Simulation summary

HSE06 run on tetragonal tantalum arsenide (TaAs) in I4_1md, uniaxial strain ε = +1% along [100] finished: computed energy band gap = 0.00 eV
r2SCAN run on monoclinic GaAlIn3PAs4 in C2, -1.5% equibiaxial strain in (100) finished: mean atomic volume = 25.1 Å³/atom
r2SCAN+SOC run on tetragonal Ag3CoTi4 in P4/mmm finished: computed energy band gap = 0.00 eV
PBEsol run on cubic ordered CuI0.75Cl0.25 in P-43m, -1% equibiaxial strain in (001) finished: mean atomic volume = 24.1 Å³/atom
evGW0@r2SCAN run on orthorhombic Al2Ga2ZnMgO8 in Imm2, -1% equibiaxial strain in (001) finished: onset energy of strong light absorption (abs. coeff. 10/μm) = 7.163 eV, reflectance at 589 nm = 6.779 %, 589 nm refractive index = 1.704, k (589 nm) = 0.000, 193 nm refractive index = 1.941, k (193 nm) = 0.006
GW (G0W0 from HSE06) run on monoclinic Pt2ZrSe6 in C2/m, +1.2% equibiaxial strain in (001) finished: computed Eg^dir = 1.350 eV
PBEsol run on monoclinic SnGa2Co3Ge in C2/c, FM state finished: mean atomic volume = 13.8 Å³/atom
r2SCAN run on HgAl4As4Se in R3m, on the lattice of HgGa4As4Se finished: electron band mass = 0.13 m_0
PBEsol run on tetragonal GaIn2PSb2 in I-4m2 finished: mean atomic volume = 29.4 Å³/atom
HSE06 run on wurtzite cadmium selenide in P6_3mc, [11-20]–[0001] shear strain: +4.5% finished: computed Eg^dir = 1.460 eV, reciprocal of the direction-averaged inverse hole effective mass = 0.312 m_0, E(ε) − E(0) = 2.568 meV per atom, shear stress component = 0.629 GPa [measured: unstrained CdSe (hexagonal, P63mc): band gap 1.74 eV; unstrained CdSe (wurtzite, P63mc): hole mass 0.63 m_e (density-of-states, valence band v1)]
SevenNet-0 (machine-learned potential) run on tetragonal PdNiSi in P4/nmm (remark: without LO-TO splitting) finished: ω_max(Γ) = 398 1/cm
PBEsol run on Pb2Sn2MgSe5 in R3m, on the lattice of Pb2Sn2MgS5 finished: computed energy band gap = 0.00 eV